DFT results

Task: estimate the PBEsol result for SrTiO3 perovskite containing 1 titanium vacancy and 2 oxygen vacancies per 8 formula units (lowest arrangement found, stress-free) (remark: not checked against measurements).
Answer: energy relative to 0.875 perovskite SrTiO3 + 0.125 rock-salt SrO 318.9 meV per formula unit